Simulation summary

According to PBEsol, the band of the symmetric C-H stretch of CH3 bonded to C (2 modes per cell) at the reacting site after the step SiH3(NiPr2) → SiH3* + NiPr2* on Mo(110) (clean) (lateral cell size 1.1 nm²) (remark: the product may have lower forms) has a mean length of the bonds involved in the stretch of 1.103 Å.
At the r2SCAN+rVV10 level, the band of the symmetric Si-C stretch of CH3 bonded to Si (mixed with the symmetric Si-O stretch of O bonded to two Si; 4 modes per cell) on TMS-functionalized SiO2(101) (α-cristobalite, 2.4 OTMS and 2.4 OH per nm²) (lateral cell size 1.6 nm²) (remark: one of several forms of this termination) shows a mean length of the bonds involved in the stretch of 1.860 Å and a longitudinal interatomic force constant (Cartesian IFC) of the bond of 15.2 eV/Å².
At the r2SCAN+rVV10 level, the band of the O-H stretch of weakly hydrogen-bonded OH bonded to Ga and In (one mode per cell) at the reacting site after the step O-H* + Si2Cl6 → O-Si(SiCl3)Cl2* + HCl (SiCl3 = trichlorosilyl) on amorphous InGaZnO4 with 6.9 OH/nm² (lateral cell size 1.2 nm²) (remark: one small patch, and a learned potential made the glass; the product may have lower forms) shows a mean length of the bonds involved in the stretch of 0.967 Å, a longitudinal interatomic force constant (Cartesian IFC) of the bond of 47.2 eV/Å² and a H···Cl hydrogen bond distance of 2.52 Å.
At the rev-vdW-DF2 level, the band of the C-C stretch of CH bonded to two C and Rh (mixed with the bend of CH bonded to two C and Rh; the higher in wavenumber of 2 such; 2 modes per cell) at the reacting site before the step C5H5* + H* → CpH (earlier: CpH dissociates at a bond to H) on Rh(111) (clean) (lateral cell size 1.0 nm²) shows a mean length of the bonds involved in the stretch of 1.464 Å.
According to rev-vdW-DF2, the band of the antisymmetric C-H stretch of CH3 bonded to C (4 modes per cell) at the reacting site after the step Ru(dmbd)(CO)3 → Ru(dmbd)(CO)2* + CO (dmbd = 2,3-dimethylbutadiene) on β-Si3N4(0001) with 6.0 NH2/nm² and 6.0 NH/nm² (lateral cell size 1.5 nm²) (remark: the product may have lower forms) has a mean length of the bonds involved in the stretch of 1.101 Å.
At the PBEsol level, the band of the Si-Si stretch of SiH3 bonded to Si (mixed with the motion of the slab's own bonds; one mode per cell) at the reacting site after the step SiH3CH3(g) → SiH3* + CH3* (at two bonded surface atoms (bare Si and bare Si)) on otherwise H-terminated Si(110) (lateral cell size 1.3 nm²) (remark: the product may have lower forms) shows a mean length of the bonds involved in the stretch of 2.354 Å.
At the r2SCAN+rVV10 level, the band of the C-C stretch of CH bonded to two C and Ru (mixed with the bend of CH bonded to two C and Ru; the highest in wavenumber of 3 such; 3 modes per cell) at the reacting site after the step RuCp2 → C10H9Ru* + H* (RuCp2 dissociates at a C-H bond of a ring) on Ru(0001), with a quarter layer of O in hcp hollows (2×2) (1.0 nm² cell) (remark: the product may have lower forms) shows a mean length of the bonds involved in the stretch of 1.429 Å, a longitudinal interatomic force constant (Cartesian IFC) of the bond of 27.7 eV/Å² and a relative contribution of the named vibration to the band of 71 %.
At the PBEsol level, the band of the Hf-Cl stretch of Cl bonded to Hf (2 modes per cell) at the reacting site after the step O-H* + HfCl4 → O-HfCl3* + HCl on (10-10) surface of AlN with one OH group bonded to each outermost aluminum and one hydrogen atom to each outermost nitrogen (lateral cell size 0.9 nm²) (remark: the product may have lower forms) shows a mean length of the bonds involved in the stretch of 2.368 Å.
According to rev-vdW-DF2, the band of the symmetric Ga-N stretch of N bonded to three Ga and Hf (mixed with the skeletal bend at Ga bonded to four N; 2 modes per cell) at the reacting site after the step Hf(NMe2)4 → Hf(NMe2)3* + NMe2* on bare (10-10) surface of GaN (lateral cell size 1.0 nm²) (remark: the product may have lower forms) has a mean length of the bonds involved in the stretch of 2.011 Å.
According to rev-vdW-DF2, the band of the symmetric Si-C stretch of CH3 bonded to Si (one mode per cell) at the reacting site after the step SiMe3(NMe2) → SiMe3* + NMe2* on Cu(110) (clean) (lateral cell size 1.1 nm²) (remark: the product may have lower forms) has a mean length of the bonds involved in the stretch of 1.898 Å.
At the PBEsol level, the band of the Ir-C stretch of CH2 bonded to C and Ir (mixed with the skeletal bend at CH2 bonded to two C; one mode per cell) at the reacting site after the step Ru(EtCp)2 → C14H17Ru* + H* (Ru(EtCp)2 dissociates at a C-H bond of an ethyl's CH3) on Ir(111) (clean) (lateral cell size 1.0 nm²) (remark: the product may have lower forms) shows a mean length of the bonds involved in the stretch of 2.120 Å.
According to PBEsol, the band of the O-H stretch of hydrogen-bonded OH bonded to two Hf (one mode per cell) at the reacting site after the step O-H* + RuCp2 → O-Ru(C5H5)* + CpH on hydroxylated monoclinic HfO2(-111) slab carrying 2.3 bridging and 2.3 terminal OH groups per square nanometer (lateral cell size 1.3 nm²) (remark: the product may have lower forms) has a mean length of the bonds involved in the stretch of 1.021 Å.
At the r2SCAN+rVV10 level, the band of the O-H stretch of hydrogen-bonded OH bonded to two Al (one mode per cell) at the reacting site before the step Ru(chd)(CO)3 → Ru(chd)(CO)2* + CO (chd = 1,3-cyclohexadiene) on hydroxylated (0001) surface of α-Al2O3 at a bridging OH coverage of 15.3 nm⁻² (lateral cell size 1.4 nm²) shows a mean length of the bonds involved in the stretch of 0.973 Å, a longitudinal interatomic force constant (Cartesian IFC) of the bond of 43.7 eV/Å² and a H···O hydrogen bond distance of 2.08 Å.
According to r2SCAN+rVV10, the band of the symmetric Si-C stretch of CH3 bonded to Si (mixed with the symmetric Si-O stretch of O bonded to two Si; the higher in wavenumber of 2 such; one mode per cell) at the reacting site after the step O-H* + SiMe3(NMe2) → O-SiMe3* + HNMe2 on Si0.5Ge0.5(100) with every dimer's Si capped by OH and its Ge by H, the OH groups on alternate sides of the row (lateral cell size 1.2 nm²) (remark: one random arrangement of the alloy; the product may have lower forms) has a mean length of the bonds involved in the stretch of 1.866 Å, a longitudinal interatomic force constant (Cartesian IFC) of the bond of 14.6 eV/Å² and a relative contribution of the named vibration to the band of 51 %.
At the r2SCAN+rVV10 level, the band of the Mo-Cl stretch of Cl bonded to Mo (one mode per cell) at the reacting site after the step MoO2Cl2 → MoOCl2* + O* on Co(0001) (clean) (lateral cell size 0.8 nm²) (remark: the product may have lower forms) shows a mean length of the bonds involved in the stretch of 2.273 Å and a longitudinal interatomic force constant (Cartesian IFC) of the bond of 12.9 eV/Å².
According to rev-vdW-DF2, the band of the Si-H stretch of SiH bonded to three C (5 modes per cell) at the reacting site before the step Si-H* + Hf(NMe2)4 → Si-Hf(NMe2)3* + HNMe2 on 4H-SiC(0001) surface with each topmost Si atom terminated by one H (lateral cell size 1.0 nm²) has a mean length of the bonds involved in the stretch of 1.502 Å.
According to r2SCAN+rVV10, the band of the symmetric Mo-Cl stretch of Cl bonded to Mo (one mode per cell) at the reacting site after the step MoO2Cl2 → MoOCl2* + O* on bare Pt(111) (1.1 nm² cell) (remark: the product may have lower forms) has a mean length of the bonds involved in the stretch of 2.276 Å and a longitudinal interatomic force constant (Cartesian IFC) of the bond of 11.7 eV/Å².
At the r2SCAN+rVV10 level, the band of the In-O stretch of O bonded to In and Mo (2 modes per cell) at the reacting site after the step MoO2Cl2 → MoO2Cl* + Cl* on bare bixbyite In2O3(111) (1.8 nm² cell) (remark: other bonds also changed, which the equation doesn't show; the product may have lower forms) shows a mean length of the bonds involved in the stretch of 2.277 Å.